Simulation summary

- La2ZnIrO6 (space group P21/c, #14): r2SCAN shear modulus 50 GPa, Young's modulus E 136 GPa
- Zr2CuGeSi3 (space group Cmcm, #63): r2SCAN a* minus b* in the CIE L*a*b* colour space -0.9
- Mg3Se2S (space group Cc, #9): Boltzmann equation in r²SCAN max/min LTC anisotropy at room temperature (DFT-r2SCAN + BTE) 1.22, minimum over directions of the lattice thermal conductivity κ_l at room temperature from r2SCAN Boltzmann transport 11.61 W m-1 K-1, r2SCAN BTE mode-averaged phonon linewidth normalized by frequency at room temperature 0.74 %, Tr(κ_L)/3 (r2SCAN, T = 300 K) 12.8 W m-1 K-1
- BiGaO3 (space group Pcca): HSE06 a-axis lattice thermal conductivity at room temperature (BTE, HSE06) 4.26 W m-1 K-1, κ_L along b at room temperature (BTE, HSE06) 2.74 W m-1 K-1, lattice part of the thermal conductivity parallel to c at room temperature (Boltzmann transport theory, HSE06 hybrid DFT) 1.66 W m-1 K-1, phonon mean free path at 50% cumulative lattice thermal conductivity at room temperature (BTE, HSE06) 10.9 nm, isotropic average of κ_l at room temperature in the absence of isotopic disorder (HSE06 Boltzmann transport calculation) 2.90 W m-1 K-1, HSE06-BTE ratio of four-phonon to total scattering for heat-conducting modes at room temperature 13.8 %